Computed values

amorphous In-Zn oxide (In:Zn = 1:2), Zn atom (with a share of the trapped electrons; neighbours O at 1.96, 1.99 and 2.00 Å; nearest metal Zn at 2.72 Å; 3.24 Å from the defect) at an O vacancy holding one H (charge -1; as H on metal; the missing O was bonded to 2 In and 2 Zn; nearest metals Zn at 1.9 Å, In at 2.1 Å, In at 2.3 Å, Zn at 2.7 Å and Zn at 3.2 Å) by r²SCAN ΔSCF (remark: not checked against measurements; a learned potential made the glass; it may ionize in a larger cell; metals trap two of the electrons, and in HSE06 such forms are almost never as stable as charge +1; without the cell's charged background, about 0.2 eV higher per unit of positive charge) => Zn 2p core-level binding energy shift relative to the Zn average in the defect-free film -0.45 eV
amorphous Ga-Zn oxide (Ga:Zn = 2:1), metal with a share of the trapped electrons at an O vacancy (charge 0) by LAK ΔSCF on r²SCAN geometries (remark: not checked against measurements; a learned potential made the glass; some sites include a lasting rearrangement of the glass) => mean Zn 2p core-level binding-energy shift over 9 Zn sites (relative to the Zn mean in the defect-free film) 0.31 eV, Zn 2p CLS (min. of 9 Zn sites, site BE minus average Zn BE in the defect-free film) -0.04 eV, ΔBE(Zn 2p) relative to the Zn mean in the defect-free film (max of 9 Zn sites) 0.80 eV, intersite spread in the chemical shift of the Zn 2p photoelectron binding energy (1σ, restricted to the 9 sites where that atom is Zn) 0.29 eV
sphalerite (zinc sulfide), substitutional chlorine on the sulfur site, charge +1, atom: Zn with 3 S at 2.28 to 2.29 Å and 1 Cl at 2.57 Å, 2.6 Å from the defect by r²SCAN ΔSCF (remark: such values missed their lab check, which had only other elements) => ΔBE(Zn 2p) vs. defect-free bulk 0.78 eV, initial-state Zn 2p binding-energy shift with respect to the pristine crystal 0.68 eV, ΔEB(Zn 2p) due to final-state effects (vs. the pristine host) 0.10 eV
amorphous oxide with a metal composition of In:Ga:Zn = 1:1:2, Zn atom (with a share of the trapped electrons; neighbours O at 1.97, 2.03 and 2.08 Å; nearest metal Zn at 2.42 Å; 1.64 Å from the defect) at an O vacancy with one H 2.4 Å away (charge -1; as H on metal; the missing O was bonded to 1 In, 1 Ga and 2 Zn; the metals nearest to the vacant site are Zn at 1.5 Å, Zn at 1.6 Å, In at 2.0 Å, Ga at 3.0 Å and Ga at 3.6 Å) by LAK ΔSCF on r²SCAN geometries (remark: not checked against measurements; a learned potential made the glass; it may ionize in a larger cell; metals trap two of the electrons, and in HSE06 such forms are almost never as stable as charge +1; includes a lasting rearrangement of the glass; without the cell's charged background, about 0.2 eV higher per unit of positive charge) => Zn 2p core-level binding energy shift relative to the Zn average in the defect-free film -0.39 eV
amorphous oxide with a metal composition of In:Ga:Zn = 5:1:6, Zn atom (neighbours O at 1.97, 2.01 and 2.01 Å; H at 1.66 Å; nearest metal Zn at 2.85 Å; 1.66 Å from the defect) at an O vacancy holding two H (charge 0; as two H on metals; the missing O was bonded to 4 Zn; nearest metals Zn at 1.9 Å, Zn at 1.9 Å, Zn at 1.9 Å, Zn at 2.2 Å and Ga at 3.5 Å) by LAK ΔSCF on r²SCAN geometries (remark: not checked against measurements; a learned potential made the glass) => Zn 2p core-level binding energy shift relative to the Zn average in the defect-free film 0.37 eV
amorphous oxide of In and Zn in the atomic ratio 1:1, metal with a share of the trapped electrons at an O vacancy holding one H (charge -1; with two electrons trapped on metals) by LAK ΔSCF on r²SCAN geometries (remark: not checked against measurements; a learned potential made the glass; without the cell's charged background, about 0.2 eV higher per unit of positive charge; most sites may ionize in a larger cell; most sites are probably less stable than at charge +1) => mean Zn 2p core-level binding-energy shift over 7 Zn sites (relative to the Zn mean in the defect-free film) 0.02 eV, Zn 2p CLS (min. of 7 Zn sites, site BE minus average Zn BE in the defect-free film) -0.40 eV, ΔBE(Zn 2p) relative to the Zn mean in the defect-free film (max of 7 Zn sites) 0.48 eV
zinc-blende gallium phosphide, hydrogen interstitial adjacent to substitutional zinc on the gallium site, charge 0, atom: Zn with 1 H at 1.89 Å and 3 P at 2.29 Å, part of the defect by HSE06 ΔSCF on r²SCAN geometries (remark: such values missed their lab check, which had only other elements; one k-point can split like atoms by about 0.3 eV) => Zn 2p core-level shift with respect to Zn_Ga in the -1 charge state 0.97 eV
amorphous oxide of Ga and Zn in the atomic ratio 1:2, Zn atom (with a share of the trapped electrons; neighbours O at 1.93, 2.03 and 2.35 Å; nearest metal Zn at 2.45 Å; 1.66 Å from the defect) at an O vacancy holding one H (charge -1; as H on metal; the missing O was bonded to 1 Ga and 3 Zn; nearest metals Zn at 1.7 Å, Ga at 1.9 Å, Zn at 1.9 Å, Zn at 2.0 Å and Zn at 3.5 Å) by r²SCAN ΔSCF (remark: not checked against measurements; a learned potential made the glass; it may ionize in a larger cell; metals trap two of the electrons, and in HSE06 such forms are almost never as stable as charge +1; without the cell's charged background, about 0.2 eV higher per unit of positive charge) => Zn 2p core-level binding energy shift relative to the Zn average in the defect-free film -0.45 eV
amorphous oxide with a metal composition of In:Ga:Zn = 2:1:3, Zn atom (neighbours O at 1.92, 2.09 and 2.13 Å; H at 1.54 Å; nearest metal Zn at 3.04 Å; 1.54 Å from the defect) at an O vacancy with one H 3.6 Å away (charge -1; as H on metal; the missing O was bonded to 1 In, 2 Ga and 1 Zn; the metals nearest to the vacant site are Ga at 1.3 Å, In at 1.7 Å, Zn at 2.7 Å, Ga at 3.1 Å and Zn at 3.3 Å) by LAK ΔSCF on r²SCAN geometries (remark: not checked against measurements; a learned potential made the glass; metals trap two of the electrons, and in HSE06 such forms are almost never as stable as charge +1; without the cell's charged background, about 0.2 eV higher per unit of positive charge) => Zn 2p core-level binding energy shift relative to the Zn average in the defect-free film -0.10 eV
amorphous oxide with a metal composition of In:Ga:Zn = 2:1:1, Zn atom (neighbours O at 1.82, 1.95, 2.01 and 2.12 Å; nearest metal Ga at 2.83 Å; 3.87 Å from the defect) at interstitial H (charge +1; as a hydroxyl; nearest metals Zn at 2.5 Å, In at 2.5 Å, Ga at 2.7 Å, In at 2.7 Å and In at 2.9 Å) by LAK ΔSCF on r²SCAN geometries (remark: not checked against measurements; a learned potential made the glass; includes a lasting rearrangement of the glass; without the cell's charged background, about 0.2 eV higher per unit of positive charge) => Zn 2p core-level binding energy shift relative to the Zn average in the defect-free film -0.05 eV
amorphous oxide of Ga and Zn in the atomic ratio 1:5, Zn atom (with a share of the trapped electrons; neighbours O at 1.99, 1.99 and 2.00 Å; nearest metal Ga at 2.38 Å; 2.64 Å from the defect) at an O vacancy holding one H (charge -1; as H on metal; the missing O was bonded to 1 Ga and 3 Zn; nearest metals Ga at 1.7 Å, Zn at 1.8 Å, Zn at 2.3 Å, Zn at 2.6 Å and Zn at 3.1 Å) by r²SCAN ΔSCF (remark: not checked against measurements; a learned potential made the glass; it may ionize in a larger cell; metals trap two of the electrons, and in HSE06 such forms are almost never as stable as charge +1; without the cell's charged background, about 0.2 eV higher per unit of positive charge) => Zn 2p core-level binding energy shift relative to the Zn average in the defect-free film -0.51 eV
amorphous In-Zn oxide (In:Zn = 1:5), Zn atom (with a share of the trapped electrons; neighbours O at 1.94 and 2.06 Å; nearest metal Zn at 2.43 Å; 2.04 Å from the defect) at interstitial H (charge -1; as a hydroxyl; nearest metals Zn at 2.0 Å, Zn at 2.3 Å, Zn at 2.5 Å, Zn at 2.5 Å and Zn at 2.8 Å) by r²SCAN ΔSCF (remark: not checked against measurements; a learned potential made the glass; it may ionize in a larger cell; metals trap two of the electrons, and in HSE06 such forms are almost never as stable as charge +1; without the cell's charged background, about 0.2 eV higher per unit of positive charge) => Zn 2p core-level binding energy shift relative to the Zn average in the defect-free film 0.48 eV
amorphous oxide of In and Zn in the atomic ratio 2:1, Zn atom (neighbours O at 1.97, 2.00, 2.08, 2.12 and 2.19 Å; nearest metal Zn at 2.91 Å), pristine, quenched model 5 by LAK ΔSCF on r²SCAN geometries (remark: not checked against measurements; a learned potential made the glass) => Zn 2p core-level binding energy shift relative to the Zn average in the defect-free film 0.17 eV
amorphous oxide with a metal composition of In:Ga:Zn = 1:3:6, Zn atom (neighbours O at 1.88, 1.97 and 2.10 Å; H at 1.64 Å; nearest metal Zn at 2.64 Å; 1.61 Å from the defect) at an O vacancy holding one H (charge +1; as H on metal; the missing O was bonded to 1 Ga and 3 Zn; nearest metals Zn at 1.6 Å, Ga at 2.3 Å, Zn at 2.5 Å, Ga at 3.0 Å and Zn at 3.2 Å) by HSE06 ΔSCF on r²SCAN geometries (remark: not checked against measurements; a learned potential made the glass; without the cell's charged background, about 0.2 eV higher per unit of positive charge) => Zn 2p core-level binding energy shift relative to the Zn average in the defect-free film 0.25 eV
amorphous oxide with a metal composition of In:Ga:Zn = 3:1:1, Zn atom (neighbours O at 1.84, 1.93, 1.94 and 2.10 Å; nearest metal Ga at 2.89 Å; 2.39 Å from the defect) at an O vacancy (charge +2; the missing O was bonded to 1 In, 1 Ga and 1 Zn; nearest metals In at 2.1 Å, Ga at 2.1 Å, Zn at 2.4 Å, In at 3.2 Å and Ga at 3.3 Å) by r²SCAN ΔSCF (remark: not checked against measurements; a learned potential made the glass; without the cell's charged background, about 0.2 eV higher per unit of positive charge) => Zn 2p core-level binding energy shift relative to the Zn average in the defect-free film 0.15 eV
low-density amorphous InGaZnO4 (4.75 g/cm³), metal atom (of those within 4 Å) whose 1s level changes most at interstitial H (charge +1) by r²SCAN ΔSCF (remark: not checked against measurements; a learned potential made the glass; without the cell's charged background, about 0.2 eV higher per unit of positive charge; some sites aren't minima in HSE06; some sites include a lasting rearrangement of the glass) => mean Zn 2p core-level binding-energy shift over 12 Zn sites (relative to the Zn mean in the defect-free film) 0.38 eV, Zn 2p CLS (min. of 12 Zn sites, site BE minus average Zn BE in the defect-free film) -0.20 eV, ΔBE(Zn 2p) relative to the Zn mean in the defect-free film (max of 12 Zn sites) 0.91 eV, mean Zn 2p core-level binding-energy shift over the 5 sites bonded to 3 O (relative to the Zn mean in the defect-free film) 0.61 eV
amorphous oxide of Ga and Zn in the atomic ratio 1:1, Zn atom (with a share of the trapped electrons; neighbours O at 1.89, 1.93 and 2.18 Å; nearest metal Ga at 2.40 Å; 4.86 Å from the defect) at interstitial H (charge -1; as a hydroxyl; nearest metals Zn at 2.4 Å, Ga at 2.4 Å, Zn at 2.4 Å, Zn at 2.6 Å and Ga at 3.2 Å) by HSE06 ΔSCF on r²SCAN geometries (remark: not checked against measurements; a learned potential made the glass; metals trap two of the electrons; includes a lasting rearrangement of the glass; without the cell's charged background, about 0.2 eV higher per unit of positive charge) => Zn 2p core-level binding energy shift relative to the Zn average in the defect-free film -0.51 eV
amorphous oxide with a metal composition of In:Ga:Zn = 1:2:1, nearest metal to an H on metal at an O vacancy holding two H (charge 0) by r²SCAN ΔSCF (remark: not checked against measurements; a learned potential made the glass; some sites include a lasting rearrangement of the glass) => mean Zn 2p core-level binding-energy shift over 4 Zn sites (relative to the Zn mean in the defect-free film) 0.13 eV, Zn 2p CLS (min. of 4 Zn sites, site BE minus average Zn BE in the defect-free film) -0.34 eV, ΔBE(Zn 2p) relative to the Zn mean in the defect-free film (max of 4 Zn sites) 0.49 eV, intersite spread in the chemical shift of the Zn 2p photoelectron binding energy (1σ, restricted to the 4 sites where that atom is Zn) 0.40 eV
a-SiO2/a-InGaZnO4 stack, Zn atom (bonded to 4 O at 1.92 to 2.21 Å; 2.6 Å from the defect's centre; 6.2 Å into the amorphous InGaZnO4 from the interface) at an O vacancy with added F (charge +1; 6.4 Å into the amorphous InGaZnO4 from the interface) in a stack by HSE06 ΔSCF (remark: atoms' shifts narrowly missed their lab check; one small model of the interface) => Zn 2p core-level shift with respect to the mean binding energy in the interior of a-InGaZnO4 without the defect 0.17 eV
cubic gallium arsenide, lithium interstitial adjacent to substitutional zinc on the gallium site, charge 0, atom: Zn with 4 As at 2.43 to 2.50 Å and 1 Li at 2.79 Å, part of the defect by HSE06 ΔSCF on r²SCAN geometries (remark: such values missed their lab check, which had only other elements; one k-point can split like atoms by about 0.3 eV) => Zn 2p core-level shift with respect to Zn_Ga in the -1 charge state 0.37 eV
amorphous In-Ga-Zn oxide (In:Ga:Zn = 3:2:1), Zn atom (neighbours O at 2.03, 2.05, 2.07, 2.29 and 2.31 Å; H at 1.69 Å; nearest metal Zn at 2.77 Å; 1.69 Å from the defect) at an O vacancy holding one H (charge -1; as H on metal; the missing O was bonded to 1 In, 2 Ga and 1 Zn; nearest metals Ga at 1.8 Å, In at 1.9 Å, Ga at 2.3 Å, Zn at 2.3 Å and Ga at 3.5 Å) by r²SCAN ΔSCF (remark: not checked against measurements; a learned potential made the glass; metals trap two of the electrons, and in HSE06 such forms are almost never as stable as charge +1; without the cell's charged background, about 0.2 eV higher per unit of positive charge) => Zn 2p core-level binding energy shift relative to the Zn average in the defect-free film -0.10 eV
amorphous oxide with a metal composition of In:Ga:Zn = 3:1:2, nearest metal to an H on metal at interstitial H (charge -1) by HSE06 ΔSCF on r²SCAN geometries (remark: not checked against measurements; a learned potential made the glass; without the cell's charged background, about 0.2 eV higher per unit of positive charge; some sites aren't minima in HSE06; some sites include a lasting rearrangement of the glass; most sites probably have a lower form) => average Zn 2p BE shift for the 6 sites with 3 O and 1 H nearest neighbors (vs. the Zn mean in the defect-free film) 0.00 eV, average Zn 2p BE shift for the 7 sites with 4 O and 1 H nearest neighbors (vs. the Zn mean in the defect-free film) 0.07 eV
amorphous In-Ga-Zn oxide (In:Ga:Zn = 1:4:1), Zn atom (neighbours O at 2.00, 2.01 and 2.06 Å; H at 1.64 Å; nearest metal Ga at 2.74 Å; 1.64 Å from the defect) at interstitial H (charge -1; as H on metal; nearest metals Zn at 1.6 Å, Ga at 1.8 Å, Ga at 2.4 Å, Ga at 2.8 Å and Ga at 2.9 Å) by r²SCAN ΔSCF (remark: not checked against measurements; a learned potential made the glass; usually not the lowest form at this charge; includes a lasting rearrangement of the glass; without the cell's charged background, about 0.2 eV higher per unit of positive charge) => Zn 2p core-level binding energy shift relative to the Zn average in the defect-free film 0.55 eV
amorphous oxide of In and Zn in the atomic ratio 1:3, Zn atom (neighbours O at 1.97, 1.98 and 2.12 Å; H at 1.63 Å; nearest metal Zn at 2.93 Å; 1.63 Å from the defect) at interstitial H (charge -1; as H on metal; nearest metals Zn at 1.6 Å, Zn at 1.7 Å, Zn at 2.8 Å, Zn at 3.1 Å and Zn at 3.2 Å) by r²SCAN ΔSCF (remark: not checked against measurements; a learned potential made the glass; usually not the lowest form at this charge; includes a lasting rearrangement of the glass; without the cell's charged background, about 0.2 eV higher per unit of positive charge) => Zn 2p core-level binding energy shift relative to the Zn average in the defect-free film 0.34 eV
amorphous In-Ga-Zn oxide (In:Ga:Zn = 2:3:1), Zn atom (neighbours O at 1.88, 1.92, 1.96 and 2.13 Å; nearest metal In at 3.03 Å), defect-free, quenched sample 4 by HSE06 ΔSCF on r²SCAN geometries (remark: not checked against measurements; a learned potential made the glass) => Zn 2p core-level binding energy shift relative to the Zn average in the defect-free film 0.12 eV
amorphous Al2O3 on amorphous InGaZn4O7, Zn atom (bonded to 3 O at 1.86 to 1.91 Å; 3.0 Å from the defect's centre; 1.6 Å into the amorphous InGaZn4O7 from the interface) at an O vacancy with added S (charge +6; 0.9 Å into the amorphous Al2O3 from the interface) in a stack by HSE06 ΔSCF (remark: atoms' shifts narrowly missed their lab check; one small model of the interface; includes a wider rearrangement of the stack; an unsure alignment; atoms move off their sites; the passivant doesn't stay bonded at the defect) => Zn 2p core-level shift with respect to the mean binding energy in the interior of a-InGaZn4O7 without the defect 1.72 eV
amorphous oxide with a metal composition of In:Ga:Zn = 2:1:2, Zn atom (neighbours O at 1.95, 1.95, 2.01 and 2.08 Å; nearest metal Zn at 3.18 Å; 2.48 Å from the defect) at interstitial H (charge +1; as a hydroxyl; nearest metals Zn at 2.5 Å, Zn at 2.5 Å, Ga at 2.5 Å, In at 2.7 Å and In at 3.2 Å) by LAK ΔSCF on r²SCAN geometries (remark: not checked against measurements; a learned potential made the glass; without the cell's charged background, about 0.2 eV higher per unit of positive charge) => Zn 2p core-level binding energy shift relative to the Zn average in the defect-free film 0.50 eV
a-Al2O3/a-InGa3Zn2O8 stack, Zn atom (bonded to 5 O at 2.00 to 2.27 Å; bonded to the added O; 5.8 Å into the amorphous InGa3Zn2O8 from the interface) at interstitial O (charge 0; 6.4 Å into the amorphous InGa3Zn2O8 from the interface) in a stack by r²SCAN ΔSCF on HSE06 geometries (remark: atoms' shifts narrowly missed their lab check; one small model of the interface; includes a wider rearrangement of the stack; atoms move off their sites) => Zn 2p core-level shift with respect to the mean binding energy in the interior of a-InGa3Zn2O8 without the defect 0.21 eV
amorphous oxide of Ga and Zn in the atomic ratio 5:1, Zn atom (neighbours O at 1.99, 1.99, 2.01 and 2.48 Å; H at 1.71 Å; nearest metal Ga at 2.82 Å; 1.71 Å from the defect) at interstitial H (charge -1; as H on metal; nearest metals Zn at 1.7 Å, Ga at 1.7 Å, Zn at 2.5 Å, Ga at 2.9 Å and Ga at 3.1 Å) by HSE06 ΔSCF on r²SCAN geometries (remark: not checked against measurements; a learned potential made the glass; usually not the lowest form at this charge; without the cell's charged background, about 0.2 eV higher per unit of positive charge) => Zn 2p core-level binding energy shift relative to the Zn average in the defect-free film -0.24 eV
a-HfO2/a-In3GaZn2O8 stack, Zn atom (bonded to 3 O at 1.81 to 1.94 Å; 2.4 Å from the defect's centre; 1.7 Å into the amorphous In3GaZn2O8 from the interface) at an O vacancy (charge +2; 0.1 Å into the amorphous HfO2 from the interface) in a stack by r²SCAN ΔSCF on HSE06 geometries (remark: atoms' shifts narrowly missed their lab check; one small model of the interface; includes a wider rearrangement of the stack; atoms move off their sites) => XPS binding-energy shift of Zn 2p from the same atom's defect-free value 1.27 eV
amorphous oxide with a metal composition of In:Ga:Zn = 1:3:2, Zn atom (with a share of the trapped electrons; neighbours O at 1.99, 2.00 and 2.11 Å; nearest metal Ga at 2.37 Å; 1.74 Å from the defect) at an O vacancy holding one H (charge -1; as H on metal; the missing O was bonded to 2 Ga and 1 Zn; nearest metals Ga at 1.6 Å, Zn at 1.7 Å, Ga at 1.9 Å, Ga at 2.9 Å and Zn at 3.4 Å) by LAK ΔSCF on r²SCAN geometries (remark: not checked against measurements; a learned potential made the glass; it may ionize in a larger cell; metals trap two of the electrons, and in HSE06 such forms are almost never as stable as charge +1; without the cell's charged background, about 0.2 eV higher per unit of positive charge) => Zn 2p core-level binding energy shift relative to the Zn average in the defect-free film -0.46 eV
beta-gallium oxide, substitutional zirconium on the gallium site adjacent to substitutional zinc on the gallium site, charge 0, on the Ga site with 6 O at 1.94 to 2.07 Å, atom: Zn with 6 O at 1.99 to 2.29 Å, part of the defect by HSE06 ΔSCF on r²SCAN geometries (remark: such values missed their lab check, which had only other elements) => Zn 2p core-level shift with respect to Zn_Ga in the -1 charge state 0.59 eV